First-principles data

- 1T-PtTe₂, uniaxial strain ε = -1% along [11-20]: HSE06 (remark: without LO-TO splitting) ω_max(Γ) 178 cm-1
- TiRh₅ (space group Cmmm), uniaxial strain ε = +2% along [001]: LDA DOS within ~0.2 eV of EF 1.063 states/eV per atom, E_strained − E_unstrained 4.776 meV atom⁻¹, stress along the uniaxial loading direction (positive for tension) 5.516 GPa
- Cu₂HgSnSeS₂Te (space group Cm): PET-MAD-S 1.6 (machine-learned potential) average volume per atom 24.3 A^3/atom
- Cu₂Hg₂Ga₂TeS₅ (space group P1): HSE06 calculated minimum direct band gap 0.548 eV
- LuSeF (space group P6₃/mmc): r²SCAN (remark: without LO-TO splitting) ω_max(Γ) 354 cm-1
- Ge₃Sb₄ (space group Fd-3m): rev-vdW-DF2 DOS within ~0.4 eV of EF 0.708 states/eV per atom
- Ta₂O₅ (space group Cmmm), under 3 GPa: DD-r²SCANH calculated bandgap energy 4.42 eV; vs experiment: Ta2O5 (phase not stated) at ambient pressure: band gap = 3.85 eV (crystalline)
- BeOsSi (space group I4mm): PET-OMat-S (machine-learned potential) single-crystal elastic constant C44 199.7 GPa, Poisson's ratio from the Hill-averaged bulk and shear moduli 0.212, polycrystalline longitudinal elastic wave velocity vl 6.552 km s⁻¹, polycrystalline transverse sound velocity 3.960 km s⁻¹, Debye temperature ΘD from the average sound velocity 577.6 K
- Au₂N₂C₂SO (space group Pm): rVV10 (remark: without LO-TO splitting) ω_max(Γ) 2166 cm-1
- MgTiGa₂ (space group P4/mmm), uniaxial strain ε = -0.8% along [001]: mTASK DOS within ~0.2 eV of EF 0.320 states/eV per atom, average band velocity magnitude at EF 6.025 10⁵ m/s
- MgAl₂Te₄ (space group R-3m): rev-vdW-DF2 (remark: without LO-TO splitting) ω_max(Γ) 390 cm-1
- CaCdH₂O₂F₂ (space group Pm): HSE06 (remark: doubtful: it includes the strain energy of another functional's geometry) ΔH_mix relative to CaHOF (Pmn21) and CdHOF (Pmn21) -1.387 meV atom⁻¹
- Pt₂PdGa (space group Fmmm): GGA-PBEsol polycrystalline transverse sound velocity 1.968 km s⁻¹, Debye temperature ΘD from the average sound velocity 270.2 K
- Ti₄PtZn (space group P4/mmm): optB88-vdW DOS within ~0.2 eV of EF 0.741 states/eV per atom
- Mg₂NiPd (space group Fm-3m): HSE06 (remark: doubtful: a missing or small moment may come from starting with too little spin, or none) lowest q = 0 optical phonon frequency ν_opt (minus sign if imaginary) 125.2 cm-1
- Ra2ZnSeO6 (space group Fm-3m), on the lattice of Ra2ZnTeO6: LDA (remark: without LO-TO splitting) ω_max(Γ) 540 cm-1